Computed values

## Rh2O3 (space group R-3c), (0001) surface, 7.0 Å film
PET-OMat-S+D3(BJ) (machine-learned potential) results
surface energy σ: 1.64 J m⁻²

## AgCuGa$_{2}$O$_{4}$ (space group P$\bar{6}$m2, no. 187), (11$\bar{2}$0) surface plane, slab thickness = 6.0 Å
SevenNet-0+D3(BJ) (machine-learned potential) results
surface energy σ: 1.10 J m⁻²

## Bi$_{3}$SbTe$_{6}$ (space group Cm, no. 8)
PBE+D3(BJ) results
lattice constant a: 20.23 Å
lattice constant b: 4.349 Å
cell length c: 7.541 Å
density ρ: 7.637 g/cm^3
average nearest-neighbour interatomic distance: 3.064 Å
lattice angle β of the conventional cell: 97.09 deg

## InGeSbTe$_{4}$ (space group R3m, no. 160)
rev-vdW-DF2 results
electronic density of states near the Fermi level (within about 0.4 eV): 0.316 states/eV per atom

## GeS, chlorine incorporated on the sulfur sublattice (ClS) in a sheet, sublattice concentration 1/16
GGA-PBE results
substitution energy: 0.60 eV

## ScPb2TaO6 (space group Amm2), neutral Pb vacancy, 30-atom cell, from the pure elements
MACE-MPA-0 (machine-learned potential) results
E$_{f}$: 2.84 eV

## GaAlPSb (space group P3m1, no. 156), (11$\bar{2}$0) surface plane, slab thickness = 4.1 Å
GGA-PBEsol results
surface energy σ: 0.46 J m⁻²

## CoNiSi$_{2}$ (space group Pmn2$_{1}$, no. 31), antimony incorporated on the silicon sublattice (SbSi) (site 2 of 2), doped with 25% antimony, biaxially strained by -1.5% in the ordered crystal's own (100) plane
GGA-PBEsol results
lattice constant a: 3.515 Å
lattice constant b: 5.088 Å
cell length c: 5.634 Å
mean dopant–neighbour distance over the 8 closest atoms: 2.569 Å
per-atom volume change ΔV/V$_{0}$: 9.004 %